Calculated properties

With PET-OMat-S (machine-learned potential), we obtain for In6SeS [P2/m] an E<sub>mix</sub> (ref. In<sub>3</sub>Se and In<sub>3</sub>S, both R-3m) of 3.676 meV atom⁻¹.

Calculations on beryllium on the palladium site in δ-Pd<sub>2</sub>Al<sub>3</sub> (1 of 18 replaced) with r²SCAN+SOC (remark: doubtful: it includes the strain energy of another functional's geometry) yield an energy of substitution of 2.13 eV.

Calculations on a neutral vacant zinc site (8-fold site) in MgY<sub>3</sub>Zn<sub>4</sub> [R-3m] (32-atom supercell, referenced to the pure elements) with DFT-r2SCAN yield an E<sub>f</sub> of 1.24 eV.

With EV93, we obtain for ordered Mg<sub>0.5</sub>Cd<sub>0.5</sub>Se<sub>0.25</sub>Te<sub>0.75</sub> [Amm2] an orientationally averaged electronic relative permittivity ε<sub>r</sub>,∞ of 5.890 and a directionally averaged long-wavelength refractive index of 2.427.

Calculations on Ca<sub>2</sub>Pt<sub>2</sub>In(100) [C2/c] (14.5 Å thick) with optB88-vdW yield a work function of 3.47 eV.

With DFT-r2SCAN, we obtain for strontium on the barium site in Ba<sub>2</sub>AuGa<sub>3</sub>Al<sub>4</sub> [P-4m2] (1 of 8 replaced) an a-axis length of 4.509 Å, a unit-cell parameter c of 11.05 Å, a ⟨d⟩ from the doped site to its 16 NNs of 3.489 Å and a relative change in volume per atom of -0.856 %.

Calculations on a neutral vacant strontium site in SrPdF<sub>6</sub> [R-3] (32-site supercell) with DFT-r2SCAN yield an average outward relaxation of the first-neighbor shell around the defect of 0.045 Å and a greatest distance moved by any host atom of 0.107 Å.

Calculations on rubidium ozonide (RbO<sub>3</sub>) [P2<sub>1</sub>/c] with TM yield a DOS within ~0.4 eV of E<sub>F</sub> of 0.630 states/eV per atom.